transition-state theory on PBEsol with r2SCAN+rVV10's prefactor gives a single Ni adatom on Mo(211) (remark: the same calculation in r2SCAN+rVV10 missed its lab check on barriers; the prefactor is assumed, and may be tenfold off) a site-exchange rate per path with a top-layer atom, 25 °C of 2.3e-14 s⁻¹, a site-exchange rate per path with a top-layer atom, 100 °C of 4.2e-09 s⁻¹, a site-exchange rate per path with a top-layer atom, 250 °C of 0.0041 s⁻¹ and a site-exchange rate per path with a top-layer atom, 400 °C of 8.7 s⁻¹. DD-PBE0 on HSE06 geometries predicts that a C antisite on the Si site neighboring interstitial H (C_Si–Hᵢ) in 3C-SiC (3C polytype, charge 0, spin 1/2, about C3v symmetry, nucleus: Si with 4 C at 1.87 to 1.95 Å, 3.06 Å from the atom with the most spin, mean of 6 alike) has a site spin magnetisation (Voronoi-cell integration) of 0.017 electrons. r²SCAN predicts that a W atom (bonded to 1 O at 2.16 Å, 8 W at 2.62 to 3.22 Å and 1 Al at 3.06 Å; in the electrode's outer plane) in a stack of amorphous Al2O3 between W(110) electrodes (remark: one small model of the interface; the stack has a lower, rebuilt form) has a ground-state Bader charge of W of 0.02 e. r2SCAN on HSE06 geometries gives Os on In's site in bixbyite In2O3 in Ia-3 (charge +2, spin 3/2, on the In site with 6 O at a mean 2.18 Å, about S6 symmetry, nucleus: O with 4 In at 2.11 to 2.25 Å, 4.01 Å from the atom with the most spin, mean of 6 alike) a CQ(¹⁷O) of 1.68 MHz and a site spin magnetisation (Voronoi-cell integration) of 0.003 electrons. binary-encounter-Bethe (BEB) theory on G0W0 levels//ωB97X-D3(BJ) predicts that gaseous RhCl(PF3) (name: chloro(trifluorophosphine)rhodium) (remark: not checked against measurements; a ground state's spin is unsure) has a Maxwellian EII rate coefficient at kT_e = 2 eV of 4e-16 m³/s, a Maxwellian EII rate coefficient at kT_e = 3 eV of 3.1e-15 m³/s, a Maxwellian EII rate coefficient at kT_e = 5 eV of 2e-14 m³/s and a Maxwellian EII rate coefficient at kT_e = 10 eV of 1e-13 m³/s. r²SCAN predicts that a regular O atom near the interface of amorphous SiO2 on amorphous InGaZnO4 (model 2) (2.9 Å into the amorphous SiO2 from interface 1, total charge +1, reaction: O-H → H on another O, sought towards the channel's middle) (remark: one path at one site in one model; only one step of a longer route, starting from an intermediate; not checked against measurements) has a forward reaction barrier of 0.78 eV, an ETS − EFS of 1.97 eV and a reaction energy (negative = exothermic) of -1.19 eV. HSE predicts that C on Ga's site with added H near the interface of Si3N4 on the polar faces of GaN (0.5 Å into the GaN from interface 1, the Ga face, (0001), of GaN against Si3N4) (remark: one site in one model) has a net spin moment of the cell at charge +1 of 1 μB and a maximum on-site spin moment from Hirshfeld partitioning, on C, charge state +1 of 0.49 μB. r2SCAN+rVV10 predicts that a CuInP₂S₆-type monolayer of AgLaP₂S₆ (uniform polarization reversal at fixed lattice, starting with the dipole pointing down, s is the path length over all atoms) (remark: not checked against measurements) has a voltage of the top-side vacuum with respect to the bottom-side vacuum at a path length s of 0.27 Å of -0.23 V, a voltage of the top-side vacuum with respect to the bottom-side vacuum at a path length s of 0.54 Å of -0.17 V, a voltage of the top-side vacuum with respect to the bottom-side vacuum at a path length s of 0.8 Å of -0.11 V, a voltage of the top-side vacuum with respect to the bottom-side vacuum at a path length s of 1.05 Å of -0.05 V and a voltage of the top-side vacuum with respect to the bottom-side vacuum at a path length s of 1.34 Å of 0.00 V.